BaBiPo₈ (space group R-3m, rhombohedral); r2SCAN+rVV10, for the best-conducting or the mean polarisation; energy of the first plasmon for the polarisation of highest conductivity or averaged over polarisations: 12.66 eV
LiAcSb₂Se (space group I4/mmm, tetragonal); r2SCAN+rVV10, for the best-conducting or the mean polarisation (remark: above a zero of ε1 at 3.00 eV that is too damped to count); energy of the first plasmon for the polarisation of highest conductivity or averaged over polarisations: 13.39 eV
Li₂Mg₂In (space group R-3m, rhombohedral); r2SCAN, for the best-conducting or the mean polarisation; energy of the first plasmon for the polarisation of highest conductivity or averaged over polarisations: 10.94 eV
BaMg₅ (space group P6/mmm, hexagonal); r2SCAN, for the best-conducting or the mean polarisation; energy of the first plasmon for the polarisation of highest conductivity or averaged over polarisations: 9.53 eV